First-principles data

1. Ti<sub>3</sub>Hf<sub>2</sub>C<sub>2</sub>N<sub>3</sub> (I4/mmm, tetragonal), under biaxial strain of +2.4% in the (001) plane: PBE density of states within about 0.2 eV of the Fermi level 0.375 states/eV per atom, energy relative to the unstrained cell 19.89 meV/atom, mean in-plane stress, positive in tension 11.83 GPa
2. ordered Ta<sub>0.2</sub>Nb<sub>0.8</sub>N (Cm, monoclinic), under biaxial strain of +1.5% in the (001) plane: PBEsol density of states within about 0.2 eV of the Fermi level 0.100 states/eV per atom, energy relative to the unstrained cell 10.14 meV/atom, mean in-plane stress, positive in tension 10.28 GPa